Calculated properties

Compound	Symmetry	Method	Mean Bader charge on erbium atoms [e]	Mean Bader charge on ruthenium atoms [e]	Mean Bader charge on silicon atoms [e]
orthorhombic Er2Ru3Si5	Ibam	r2SCAN	1.66	-1.20	0.06